Simulation summary

When a Pd substitutional on Te in α-tellurium dioxide is calculated with hybrid DFT (HSE06) (remark: less sure for a partly filled d or f shell; the host's gap may be too narrow), the (+/−) level relative to the valence band maximum is 0.78 eV, the (+/−) level's depth below the conduction band minimum is 3.41 eV, the (−/2−) level relative to the valence band maximum is 1.29 eV, the (−/2−) level's depth below the conduction band minimum is 2.90 eV, the (2−/3−) level relative to the valence band maximum is 3.14 eV and the (2−/3−) level's depth below the conduction band minimum is 1.06 eV. When the Ta interstitial in C-type scandium(III) oxide is calculated with DD-RSH-CAM (remark: a lower state may be missing; spin-orbit coupling matters here, and is left out; less sure for a partly filled d or f shell; the host's gap may be too wide; this method missed its lab check), the (2+/+) level relative to the valence band maximum is 4.97 eV, the (2+/+) level's depth below the conduction band minimum is 2.31 eV, the (+/0) level relative to the valence band maximum is 5.28 eV, the (+/0) level's depth below the conduction band minimum is 2.00 eV, the (0/−) level relative to the valence band maximum is 6.15 eV and the (0/−) level's depth below the conduction band minimum is 1.13 eV. We ran DFT (r2SCAN) on a complex of an As substitutional on Si and a Sc substitutional on Si in 4H-silicon carbide (first defect on the hexagonal (h) and second on the cubic (k) Si site, net magnetic moment 1 μB when the charge is +1 and 0 μB when it is 0) (remark: one charge would lose its carrier to a band; this method missed its lab check) and found that its (+/0) level relative to the valence band maximum is -0.04 eV and its (+/0) level's depth below the conduction band minimum is 2.65 eV. When the Zn interstitial in ordered AlSb0.125As0.875 in F-43m (chemically ordered alloy) is calculated with DD-RSH-CAM (remark: a lower state may be missing; this method missed its lab check), the (2+/+) level relative to the valence band maximum is 1.03 eV, the (2+/+) level's depth below the conduction band minimum is 0.75 eV, the (+/0) level relative to the valence band maximum is 1.28 eV and the (+/0) level's depth below the conduction band minimum is 0.51 eV. When a complex of a C substitutional on O and a Ga substitutional on In in bixbyite indium sesquioxide (lowest-energy structure taken separately for each charge) is calculated with DD-r²SCAN (remark: not checked against measurements), the (3+/2+) level relative to the valence band maximum is 2.77 eV, the pressure coefficient of the (+3/+2) charge transition level with respect to the valence band edge is -20 meV/GPa and the pressure coefficient of EC − ε(+3/+2) is 56 meV/GPa. When interstitial N in GaAlSb2 in P-4m2 (an ordered alloy) is calculated with r²SCAN+rVV10 with HSE06 band edges (remark: a lower state may be missing; spin-orbit coupling matters here, and is left out), the (0/−) level relative to the valence band maximum is 0.63 eV and the (0/−) level's depth below the conduction band minimum is 0.46 eV. We ran HISS on a complex of a C substitutional on O and a La substitutional on Hf in monoclinic hafnium dioxide in P21/c (on O bonded to 4 Hf at 2.20 Å on average, magnetization 0 μB per cell at charge -1 and 1 μB per cell at charge -2, not the lowest-energy form at charge -1) (remark: a lower electronic state was found; this method missed its lab check) and found that its (−/2−) level relative to the valence band maximum is 3.23 eV and its (−/2−) level's depth below the conduction band minimum is 3.34 eV. We ran hybrid DFT (HSE06) on P on Si's site next to interstitial O in alpha-quartz SiO2 in P3221 (net spin 1 μB at charge 0 and 0 μB at charge -1, in a metastable form at charge -1) and found that its (0/−) level relative to the valence band maximum is 3.77 eV and its (0/−) level's depth below the conduction band minimum is 4.05 eV. When a complex of a Hf substitutional on Al and a N substitutional on O in theta-aluminium oxide (lowest-energy structure taken separately for each charge) is calculated with hybrid DFT (HSE06) (remark: not checked against measurements), the (−/2−) level relative to the valence band maximum is 6.29 eV, the pressure coefficient of the (-1/-2) charge transition level with respect to the valence band edge is 12 meV/GPa and the pressure coefficient of EC − ε(-1/-2) is 33 meV/GPa. When Ga on Si's site in ZrSiO4 in I41/amd is calculated with DD-RSH-CAM (remark: this method missed its lab check), the (0/−) level relative to the valence band maximum is 1.93 eV and the (0/−) level's depth below the conduction band minimum is 6.07 eV. When the Pd interstitial in ordered GeSe0.75S0.25 in P-1 (chemically ordered alloy) is calculated with G₀W₀@r²SCAN + r²SCAN+rVV10 relaxation energies (remark: a lower state may be missing; less sure for a partly filled d or f shell; a charge may not be stable; not converged with the cell's size; not checked against measurements), the (2+/0) level relative to the valence band maximum is 0.24 eV. We ran DD-RSH-CAM on K on Cd's site in Mg3CdTe4 in P-43m (an ordered alloy) (remark: spin-orbit coupling matters here, and is left out; not converged with the cell's size; a lower state may be missing; a charge may not be stable; this method missed its lab check) and found that its (+/0) level relative to the valence band maximum is 0.32 eV and its (+/0) level's depth below the conduction band minimum is 3.04 eV. When interstitial Ir in a-C:H (36 at.% H) (ground-state site in each structural model, averaged over models) is calculated with HSE06 on r²SCAN geometries (remark: not checked against measurements; the glass is a bond-switching model; charge or spin leaves the guest in some cells), the (+/0) level relative to the valence band maximum is 0.33 eV and the (0/−) level relative to the valence band maximum is 1.95 eV. We ran DD-r²SCAN on a complex of a substitutional Ge dopant and a substitutional Pt dopant in silicon (M_tot = 0 μ_B at q = +2, M_tot = 1 μ_B at q = +1) (remark: the pair isn't bound at some charges) and found that its (2+/+) level relative to the valence band maximum is 0.08 eV and its (2+/+) level's depth below the conduction band minimum is 1.07 eV. When an As substitutional on Ge in rutile germanium oxide (M_tot = 1 μ_B at q = 0, M_tot = 0 μ_B at q = -1) is calculated with HISS (remark: one charge is never the lowest (negative U); this method missed its lab check), the (0/−) level relative to the valence band maximum is 4.03 eV and the (0/−) level's depth below the conduction band minimum is 1.01 eV. We ran r²SCAN with HSE06 band edges on a B substitutional on Se in ordered Mg0.25Zn0.75Se in P-43m (chemically ordered alloy) (remark: may be too deep; the host's gap may be too narrow) and found that its (−/2−) level relative to the valence band maximum is 2.09 eV and its (−/2−) level's depth below the conduction band minimum is 0.55 eV. We ran HSE06 (relaxed in HSE06) on O interstitial in amorphous In-Ga-Zn-O (In:Ga:Zn = 1:1:4) (site hosting a peroxo group at defect charge 0, one O having Zn and In neighbors at 2.00 and 2.20 Å respectively, its partner two Zn at 1.97 and 1.99 Å) (remark: a learned potential made the glass; not checked against measurements, and a related check on crystals missed; one site in one model; includes a lasting rearrangement of the glass) and found that its (0/2−) level relative to the valence band maximum is 1.46 eV. When a single Al atom adsorbed on free-standing puckered SnS monolayer is calculated with hybrid DFT (HSE06) (remark: one charge is never the lowest in HSE06 (negative U); such values missed their lab check), the (+/0) level relative to the valence band maximum is 1.67 eV, the (+/0) level's depth below the conduction band minimum is 0.56 eV, the (+1/0) transition level referenced to vacuum is -3.54 eV, the (0/−) level relative to the valence band maximum is 1.59 eV, the (0/−) level's depth below the conduction band minimum is 0.65 eV and the (0/-1) transition level referenced to vacuum is -3.63 eV. We ran DFT (r2SCAN) on a complex of a Ti substitutional on Si and the H interstitial in β-silicon nitride (μ_tot(q = 0) = 1 μB, μ_tot(q = -1) = 0 μB, q = -1 in a metastable atomic configuration) (remark: this method missed its lab check) and found that its (0/−) level relative to the valence band maximum is 4.21 eV and its (0/−) level's depth below the conduction band minimum is 0.78 eV. When the Cu interstitial in ordered Mg0.5Zn0.5O in Pmc21 (chemically ordered alloy) is calculated with HSE06 + a hydrogenic model with r²SCAN's band mass (remark: a lower state may be missing; less sure for a partly filled d or f shell; the host's gap may be too narrow; this method missed its lab check), the (+/0) level relative to the valence band maximum is 3.78 eV and the (+/0) level's depth below the conduction band minimum is 0.08 eV. When Bi on Ta's site in Ta3N5 in Cmcm (on the 4c site with 6 N neighbours at a mean 2.08 Å) is calculated with G₀W₀@r²SCAN + r²SCAN relaxation energies (remark: spin-orbit coupling matters here, and is left out; not converged with the cell's size; not checked against measurements), the (0/2−) level relative to the valence band maximum is 1.17 eV. We ran hybrid DFT (HSE06) on Y on C's site in C in Fd-3m (net spin 1 μB at charge +2 and 0 μB at charge +1) (remark: may be a broken-symmetry spin state; the spin is unsure) and found that its (2+/+) level relative to the valence band maximum is 0.20 eV and its (2+/+) level's depth below the conduction band minimum is 5.10 eV. When interstitial W in MgZnSe2 in P-4m2 (an ordered alloy) is calculated with r²SCAN+rVV10 with HSE06 band edges (remark: a lower state may be missing; spin-orbit coupling matters here, and is left out; less sure for a partly filled d or f shell; the host's gap may be too narrow), the (2+/+) level relative to the valence band maximum is 1.72 eV and the (2+/+) level's depth below the conduction band minimum is 1.22 eV. When interstitial Si in InAl3P4 in P-43m (an ordered alloy) is calculated with DD-RSH-CAM (remark: a lower state may be missing; the guest may have taken a host atom's site; a charge may not be stable; this method missed its lab check), the (0/−) level relative to the valence band maximum is 2.41 eV and the (0/−) level's depth below the conduction band minimum is 0.14 eV. We ran DFT (r2SCAN) on a complex of a Zn substitutional on Ga and a Zn substitutional on Ga in gallium(III) nitride (lowest-energy structure taken separately for each charge) (remark: not checked against measurements) and found that its (0/−) level relative to the valence band maximum is 0.29 eV, its pressure coefficient of the (0/-1) charge transition level with respect to the valence band edge is 3 meV/GPa and its pressure coefficient of EC − ε(0/-1) is 33 meV/GPa. We ran r²SCAN+rVV10 on r²SCAN geometries on Zn interstitial in a-Y2O3 (ground-state site in each structural model, averaged over models) (remark: not checked against measurements; a learned potential made the glass) and found that its (2+/0) level relative to the valence band maximum is 2.87 eV. When the Co interstitial in B-niobia in C2/c is calculated with r²SCAN with HSE06 band edges (remark: a lower state may be missing; less sure for a partly filled d or f shell; the host's gap is unsure), the (4+/3+) level relative to the valence band maximum is 1.08 eV, the (4+/3+) level's depth below the conduction band minimum is 2.98 eV, the (3+/2+) level relative to the valence band maximum is 2.42 eV, the (3+/2+) level's depth below the conduction band minimum is 1.64 eV, the (2+/+) level relative to the valence band maximum is 2.99 eV and the (2+/+) level's depth below the conduction band minimum is 1.07 eV. When interstitial Au in Pb2ZrTiO6 in R3m is calculated with DD-RSH-CAM (remark: a lower state may be missing; spin-orbit coupling matters here, and is left out; less sure for a partly filled d or f shell; an unsure finite-size correction; this method missed its lab check), the (5+/3+) level relative to the valence band maximum is 0.69 eV and the (5+/3+) level's depth below the conduction band minimum is 3.72 eV. We ran r²SCAN with HSE06 band edges on a Rh substitutional on Al in YAG (yttrium aluminum garnet) (lattice site of multiplicity 16 and Wyckoff letter a, bonded to 6 O, bond lengths averaging 1.92 Å) (remark: less sure for a partly filled d or f shell; the host's gap may be too narrow) and found that its (−/2−) level relative to the valence band maximum is 5.52 eV and its (−/2−) level's depth below the conduction band minimum is 0.74 eV. When P on Ga's site in zinc-blende GaP in F-43m (net spin 1 μB at charge +1 and 0 μB at charge 0) is calculated with HISS (remark: this method missed its lab check), the (+/0) level relative to the valence band maximum is 1.48 eV and the (+/0) level's depth below the conduction band minimum is 1.06 eV. We ran DD-r²SCAN on a C substitutional on O in magnesia (M_tot = 0 μ_B at q = +4, M_tot = 1 μ_B at q = +3) (remark: it has rearranged away from the named sites; one charge is never the lowest (negative U); an unsure charge correction) and found that its (4+/3+) level relative to the valence band maximum is 3.14 eV and its (4+/3+) level's depth below the conduction band minimum is 5.48 eV. We ran DD-RSH-CAM on a Rh substitutional on Zr in ordered Hf0.5Zr0.5O2 in P21 (chemically ordered alloy) (remark: less sure for a partly filled d or f shell) and found that its (+/0) level relative to the valence band maximum is 1.66 eV, its (+/0) level's depth below the conduction band minimum is 5.06 eV, its (0/−) level relative to the valence band maximum is 2.35 eV, its (0/−) level's depth below the conduction band minimum is 4.37 eV, its (−/2−) level relative to the valence band maximum is 4.09 eV and its (−/2−) level's depth below the conduction band minimum is 2.63 eV.